hybrid DFT (HSE06) gives Cs2Ni4Se3S in Amm2 (remark: doubtful: it relaxed to a cell whose proportions differ from the given one's by over 8%) a heat of formation of -0.59 eV per atom.
DFT (PBEsol) predicts that TaVN in P-3m1 has a heat of formation of -0.95 eV per atom.
optB88-vdW predicts that scheelite-type scandium vanadate in I41/a (remark: doubtful: it includes the strain energy of another functional's geometry) has a heat of formation of -3.15 eV per atom.
DFT (PBEsol) gives monoclinic AlAs2Ga2In2Sb3 in Cm a heat of formation of -0.15 eV per atom.
SOGGA predicts that rhombohedral AlAsIn3P3 in R3m has a heat of formation of -0.21 eV per atom.
r2SCAN+rVV10 predicts that monoclinic MnPtSe4 in P2/m (remark: not the ground state) has a heat of formation of -0.55 eV per atom.
r2SCAN+SOC gives monoclinic AsGa4InN3Sb in Cm (remark: doubtful: it includes the strain energy of another functional's geometry) a heat of formation of -0.13 eV per atom.
hybrid DFT (HSE06) gives monoclinic Au2CdS2SeSiTe in Cm a heat of formation of -0.30 eV per atom.
PET-MAD-S 1.6 (machine-learned potential) gives orthorhombic Hf3NbPd8 in Immm a heat of formation of -0.71 eV per atom.
DFT (PBEsol) gives SrAu2O2 in I41/amd a heat of formation of -1.14 eV per atom.
r2SCAN+rVV10 predicts that trigonal Hf2S3Se3Sn in P3m1 has a heat of formation of -1.28 eV per atom.
DFT (PBEsol) gives monoclinic BiCrCuO6Sc in Cm (remark: doubtful) a heat of formation of -1.82 eV per atom.
hybrid DFT (HSE06) predicts that orthorhombic CaLaNiRh in Amm2 has a heat of formation of -0.46 eV per atom.
MACE-MPA-0 (machine-learned potential) predicts that Y3NiZn2Al3 in P-62m has a heat of formation of -0.54 eV per atom.
DFT (LDA) predicts that monoclinic As3Hg2SbSn2 in C2 (remark: doubtful: it includes the strain energy of another functional's geometry) has a heat of formation of 0.02 eV per atom.
PBEsol+D3 gives Cs2Na3LiAsP in Pm a heat of formation of -0.47 eV per atom.
DFT (r2SCAN) predicts that LaZrC in Pmmn has a heat of formation of -0.53 eV per atom.
DFT (r2SCAN) gives Mg4HgO5 in C2/m a heat of formation of -2.38 eV per atom.
DFT (LDA) predicts that monoclinic AlB2InN4 in Pm has a heat of formation of -0.86 eV per atom.
DFT (PBEsol) gives CsZnInBr5Cl in P1 a heat of formation of -1.23 eV per atom.
DFT (PBEsol) predicts that hexagonal Nb3Te4 in P63/m has a heat of formation of -0.50 eV per atom.
DFT (LDA) gives rhombohedral GaIn3Se2Te2 in R3m a heat of formation of -0.37 eV per atom.
PET-OMAD-S (machine-learned potential) predicts that tetragonal Ag3BiTe4 in I-42m has a heat of formation of 0.05 eV per atom.
MS0 predicts that cubic GaRh3 in Pm-3m has a heat of formation of -0.29 eV per atom.
hybrid DFT (HSE06) gives cubic AlGaSc2 in Fm-3m a heat of formation of -0.55 eV per atom.
GAM gives rhombohedral HfN2Zn in R-3m a heat of formation of -0.35 eV per atom.
LAK gives BaRh2GaAs in I4mm (remark: doubtful: it includes the strain energy of another functional's geometry) a heat of formation of -0.85 eV per atom.
DFT (LDA) predicts that tetragonal GeMg2Sn in I4/mmm has a heat of formation of -0.13 eV per atom.
DFT (r2SCAN) predicts that YCoC2 in Amm2 has a heat of formation of -0.46 eV per atom.
In experiments on SrCO3 (Pnma), the formation enthalpy is -1220.1 kJ/mol, or -2.5291 eV/atom (298 K). DFT (PBEsol) predicts that calcite-type strontium carbonate has a heat of formation of -2.34 eV per atom.
vdW-DF-cx gives ZrMo2C in Cmmm (remark: doubtful: it includes the strain energy of another functional's geometry) a heat of formation of -0.25 eV per atom.
r2SCAN+rVV10 predicts that ScNbFe4 in F-43m has a heat of formation of -0.11 eV per atom.